First-principles data

Task: estimate the r²SCAN+rVV10 result for the band of the Hf-O stretch of OH bonded to Hf (mixed with the bend of OH bonded to Hf; the higher in wavenumber of 2 such; one mode per cell) at the reacting site before the step Hf-O-H* + ZrCl4 → Hf-O-ZrCl3* + HCl (earlier: HfCl4 binds at O-H and loses Cl as HCl, then H2O replaces the grafted group's Cl with OH, releasing HCl (three times)) on α-cristobalite SiO2(101) slab bearing 4.9 single silanols (≡Si-OH) per square nanometer of surface (in-plane cell area of 1.6 nm²) (remark: less sure, as it couples to atoms that were held).
Answer: relative weight of the specified vibration in the band 51 %